Simulation summary

Task: estimate the DFT-r2SCAN result for Hf2NbCrC4 [R-3m].
Answer: E_f -0.65 eV per atom

Task: estimate the DFT-r2SCAN result for Sc3Ge2 [I4/mcm] (remark: the magnetic order is undecided).
Answer: net magnetization 0.19 Bohr magnetons per atom

Q: What does DFT-r2SCAN give for MoAlB MAB phase?
A: The net magnetization is 0.00 Bohr magnetons per atom.

Task: estimate the DFT-r2SCAN result for the (111) face of Fe6CoPt [Pm-3].
Answer: specific surface energy 2.26 J/m²

Task: estimate the r²SCAN+rVV10 result for CuSn2O3 [P-1].
Answer: D_calc 7.27 g/cm3, E_compound − E_competing phases 54 meV/atom, energy of cohesion 4.68 eV per atom and electronic DOS g(EF) 0.08 per eV per atom

Q: What does r²SCAN+U give for the (11-20) face of La7Mo7O30 [R-3]?
A: The valence band maximum below the vacuum level is 5.10 eV.

Q: What does DFT-r2SCAN give for NaTaNb2N4 [Pmma]?
A: The atomic volume is 10.6 A^3/atom.

Task: estimate the DFT-r2SCAN result for MnCoGe [P6_3mc].
Answer: D_calc 8.05 g/cm3, energy of cohesion 4.12 eV per atom and electronic DOS g(EF) 0.352 per eV per atom

Task: estimate the DFT-r2SCAN result for Sr9Ni2Pd19 [R-3m].
Answer: B0 94 GPa

Task: estimate the DFT-r2SCAN result for CsGaTe2 [C2/c].
Answer: D_calc 4.52 g/cm3, E_compound − E_competing phases 23 meV/atom and energy of cohesion 2.90 eV per atom

Q: What does DFT-r2SCAN give for the (100) face of Cu2TiO3 [C2/m]?
A: The specific surface energy is 0.28 J/m².

Task: estimate the DFT-r2SCAN result for La3Rh3Sb4 [I-43d].
Answer: E_f -1.01 eV per atom

Q: What does DFT-r2SCAN give for PtBe2B2 [Aea2]?
A: The G is 142 GPa and the Young's modulus is 350 GPa.

Q: What does DFT-r2SCAN give for InGe [P-1]?
A: The atomic volume is 24.8 A^3/atom.

Q: What does r²SCAN+rVV10 give for TiSnO4 [Cmmm]?
A: The D_calc is 5.71 g/cm3 and the energy of cohesion is 5.94 eV per atom.

Task: estimate the r²SCAN+rVV10 result for AlTiNS2 [P-3m1].
Answer: atomic volume 15.3 A^3/atom

Q: What does DFT-r2SCAN give for Ba3LaWAs5 [P-1]?
A: The atomic volume is 32.9 A^3/atom.

Q: What does DFT-r2SCAN give for Cs3Ba2Be3F13 [P6_3/m]?
A: The G is 16 GPa and the Young's modulus is 42 GPa.

Task: estimate the r²SCAN+rVV10 result for SiSe [C2/m].
Answer: atomic volume 26.2 A^3/atom

Q: What does r²SCAN+U give for the (100) surface of La6Cr6O17 [C2]?
A: The specific surface energy is 1.39 J/m².

Q: What does r²SCAN+rVV10 give for Bi2Mn2O3S2 [I4/mmm]?
A: The net magnetization is 0.00 Bohr magnetons per atom.

Task: estimate the DFT-r2SCAN result for LaTiVO6 [P-1].
Answer: D_calc 4.37 g/cm3, E_compound − E_competing phases 101 meV/atom and energy of cohesion 6.57 eV per atom

Q: What does PBEsol+DMFT at 600 K with a fixed double counting, paramagnetic give for V3SnC [Pm-3m] (double counting: fixed, bands: pbesol, kelvin: 600)?
A: The energy gap from paramagnetic DMFT is 0.0 eV, the DMFT mass enhancement is 1.59, the DMFT Sommerfeld coefficient per mole of formula units is 33.0 mJ/(mol K²), the largest dynamically screened local magnetic moment along a single axis in the paramagnetic phase (DMFT) is 0.62 Bohr magnetons and the maximum instantaneous local moment along a single axis (DMFT) is 1.96 Bohr magnetons.

Q: What does r²SCAN+U, by a search for non-collinear orders give for FeMoO3 [P-31c]?
A: The net moment μ_net with unconstrained spin directions is 0.00 μB per formula unit.

Q: What does DFT-r2SCAN give for Al2Ge [I4/mmm]?
A: The atomic volume is 16.8 A^3/atom.

Task: estimate the B3LYP result for PtWO4 [Cmmm].
Answer: E_f -1.53 eV per atom

Q: What does LDA+U, by the generalised Bloch theorem give for FeAlO3 [C2/m]?
A: The spin-spiral energy gain over the lowest collinear state from the generalized Bloch theorem is 11.5 meV per magnetic atom and the spin-spiral period length 2π/q via the generalized Bloch theorem (GBT) is 11 Å.

Q: What does DFT-r2SCAN give for the (111) face of VRuAs [F-43m] (remark: may be polar)?
A: The specific surface energy is 1.96 J/m².

Task: estimate the PBEsol+DMFT at 600 K, paramagnetic result for Tl2V2O7 [Fd-3m] (double counting: following, bands: pbesol, kelvin: 600).
Answer: energy gap from paramagnetic DMFT 0.0 eV, DMFT mass enhancement 1.40, DMFT Sommerfeld coefficient per mole of formula units 21.0 mJ/(mol K²), largest dynamically screened local magnetic moment along a single axis in the paramagnetic phase (DMFT) 0.32 Bohr magnetons and maximum instantaneous local moment along a single axis (DMFT) 1.50 Bohr magnetons

Q: What does r²SCAN+rVV10 give for Sn2(PO4)F [P2_1/c]?
A: The E_f is -2.11 eV per atom.

Task: estimate the DFT-r2SCAN result for AlB4O7F [Pmmn].
Answer: atomic volume 7.3 A^3/atom

Q: What does r²SCAN+U give for zinc-blende CoO?
A: The largest site-resolved magnetic moment is 2.44 Bohr magnetons, the magnetic polarization J is 0.00 T and the FM stabilisation energy against the most favourable competing order is -72 meV per magnetic atom.
In the lab, CoO (NaCl type) shows an ordered moment of 3.8 μB (for Co, low temperature, type 2 structure, moment 11.5 deg from [001], neutron diffraction).